Within r²SCAN, Ti2WCo9(10-11) surface [#164] is found to have a workfunction of 4.50 eV.
ZrMnFe [P3m1] was studied in r²SCAN, where its cell volume per atom equals 15.6 Å³/atom.
SrLa3SbSe4 [#11] was studied in r²SCAN, where its cell volume per atom equals 30.7 Å³/atom.
Within r2SCAN+DMFT at 600 K, Ti2Si2O7 [#43] is found to have a percentage of magnetic-ion-derived states at the poorer edge of the DMFT gap Eg, reported as 0 if Eg is zero or set by a wide band of 92 %.
Within r2SCAN+rVV10, InHfPSe6 [#14] is found to have a cell volume per atom of 28.0 Å³/atom.
Within r²SCAN, BaZrS3 [#63] is found to have a crystal density of 4.38 g/cc, an E_hull (compound itself excluded from the hull) of 31 meV per atom and a cohesion energy of 5.43 eV atom⁻¹.
Within HSE, BiOsO4 [#63] is found to have a cell volume per atom of 13.1 Å³/atom.
Ga5C [#12] was studied in r²SCAN, where its heat of formation equals 0.40 eV atom⁻¹.
Within r2SCAN+U+rVV10, CoSbF6 [P-1] is found to have a cell volume per atom of 13.3 Å³/atom.
Within HSE, Na2BeO2 [#12] is found to have a computed minimum direct band gap of 4.32 eV.
ScV2Ge [#47] was studied in r²SCAN, where its cell volume per atom equals 16.4 Å³/atom.
Within r2SCAN+rVV10, SrMg2O3 [#71] is found to have a crystal density of 4.21 g/cc, an E_hull (compound itself excluded from the hull) of 72 meV per atom and a cohesion energy of 5.31 eV atom⁻¹.
Within r2SCAN+U, BeMn3O4 [#215] is found to have a crystal density of 4.40 g/cc and an E_hull (compound itself excluded from the hull) of 80 meV per atom.
GaSiO2 [#187] was studied in r²SCAN, where its cell volume per atom equals 18.3 Å³/atom.
MgSiO3 [#155] was studied in r²SCAN, where its G-modulus equals 138 GPa and its Young's modulus (Y) equals 344 GPa. Experimentally, MgSiO3 (perovskite, Pnma) has a shear modulus of 184 GPa (isotropic aggregate value). Experimentally, MgSiO3 (phase not stated) has a Young's modulus of 90 GPa (ceramic).
Within r²SCAN, W2Re3Os4B [#187] (spin polarisation off) is found to have a heat of formation of 0.00 eV atom⁻¹.
Ti6NH [P-31c] was studied in r²SCAN, where its incompressibility equals 145 GPa.
Within HSE06, with r2SCAN's spin-orbit correction, Mg2HgCdTe4 [#82] (light: lamp, lifetime: 1, gap: HSE06, bands: semilocal) is found to have a computed cell absorber Eg of 1.74 eV.
Within r2SCAN+rVV10, PtInGaSe5 [#2] (spin polarisation off) is found to have a crystal density of 6.90 g/cc and a cohesion energy of 3.66 eV atom⁻¹.
Within r2SCAN+rVV10, CrZrSe3F [Pnma] is found to have a heat of formation of -1.74 eV atom⁻¹.
RbFeO2 [#46] was studied in r2SCAN+U, where its crystal density equals 4.22 g/cc.
Within r2SCAN+rVV10, ScCrTaO7 [C2/m] is found to have a total magnetic moment per atom of 0.00 μB/atom.
Within r²SCAN, LaHfFe2 [#10] is found to have a heat of formation of -0.15 eV atom⁻¹.
AgTaSb2S6 [#26] was studied in r2SCAN+rVV10, where its total magnetic moment per atom equals 0.00 μB/atom.
Within r2SCAN+rVV10, NbNSe [#59] is found to have an incompressibility of 53 GPa.
PbPtSe [#198] was studied in r2SCAN+rVV10, where its total magnetic moment per atom equals 0.00 μB/atom.
HfTa2N4H2 [#164] was studied in r²SCAN, where its cell volume per atom equals 9.9 Å³/atom.
Er2FeNiC2 [#131] was studied in r²SCAN, where its cell volume per atom equals 14.9 Å³/atom.
Within G0W0 from HSE06 with spin-orbit coupling, BaIn2Ge6As2 [#166] (start: HSE06) is found to have a G0W0 class margin of 0.04 eV and an E_inv (G0W0, negative for inverted bands) of 0.04 eV.
Within r2SCANh, LaSc(BH4)6 [#202] is found to have a computed minimum direct band gap of 5.30 eV, a crystal density of 1.35 g/cc and an E_hull (compound itself excluded from the hull) of -1 meV per atom.
Co2CuGe3 [#62] was studied in PET-MAD, harmonic, on a structure that the potential relaxed and DFT didn't, where its wavenumber of the lowest-lying q = 0 optical phonon computed with an ML potential (negative for an unstable mode) equals 77 1/cm, its MLIP highest zone-center phonon frequency without the non-analytical correction equals 318 1/cm, its phonon ω_min over cell-doubling q (ML potential, < 0 if imaginary) equals 46 1/cm, its frequency of the most unstable phonon mode with a machine-learned interatomic potential (negative, or 0 if all modes are stable) equals 0 1/cm, its MLIP maximum phonon frequency equals 318 1/cm and its MLIP-predicted mean phonon wavenumber equals 187 1/cm.
MgGa2TiO6 [#13] was studied in r2SCAN+rVV10, where its cell volume per atom equals 10.4 Å³/atom.